{"formula": "m-hafnium(IV) oxide", "case": "Re_{Hf} defect, spin state with total moment 0 μB for defect charge -3 and 1 μB for defect charge -4, metastable form of the defect at charge -3", "xc": "HSE06", "remark": "one charge is never the lowest (negative U); a lower electronic state was found", "generalized coordinate change ΔQ, charge states -3/-4 [amu^½ Å]": 2.52, "maximum displacement of any atom between the q = -3 and q = -4 geometries [Å]": 0.17}
{"formula": "beta-trisilicon tetranitride", "case": "Cd_{Si} defect, net magnetization 1 μB (q = -1), 0 μB (q = -2)", "xc": "r2SCAN", "generalized coordinate change ΔQ, charge states -1/-2 [amu^½ Å]": 1.12, "maximum displacement of any atom between the q = -1 and q = -2 geometries [Å]": 0.07}
{"formula": "c-elemental silicon", "case": "V_{Si}–As_{Si} pair, net magnetization 0 μB (q = +1), 1 μB (q = 0)", "xc": "r2SCAN", "generalized coordinate change ΔQ, charge states +1/0 [amu^½ Å]": 3.48, "maximum displacement of any atom between the q = +1 and q = 0 geometries [Å]": 0.33}